compound  system  theory  remark  ¹⁷⁷Hf Fermi contact hyperfine interaction [MHz]  ¹⁷⁷Hf anisotropic hyperfine parameter b (A∥ = a + 2b) [MHz]
monoclinic HfO2  vacancy–In defect pair (Vac_O–In_Hf), charge -2, spin 1/2, on the O site with 3 Hf at a mean 2.08 Å, about C1 symmetry, nucleus: Hf with 7 O at 2.08 to 2.23 Å, 3.33 Å from the atom with the most spin  HSE06  hardly checked against measurements for such a metal; the orbital term is left out, and may be large; the isotropic part lacks core polarization  -12.8  3.30